| formula | symmetry | theory | calculated largest energy gap near the Fermi level [eV] | calculated energy of the lowest unoccupied state relative to the highest occupied state [eV] |
|---|---|---|---|---|
| trigonal Cd<sub>5</sub>HgS<sub>6</sub> | #156 | r²SCAN+rVV10 | 1.063 | 1.063 |